Computed values

## Cd<sub>3</sub>SbBr<sub>3</sub> [Pm, monoclinic]
HSE06 results
mean atomic volume: 38.8 Å³ per atom

## ZrSnPt<sub>3</sub>Se<sub>10</sub> [P3m1, trigonal]
rVV10 results
lowest zone-centre optic mode frequency (negative when imaginary): 16.75 cm^-1